DFT results

Task: estimate the TM result for AsRhSe (space group P213, #198).
Answer: formation energy per atom -0.59 eV/atom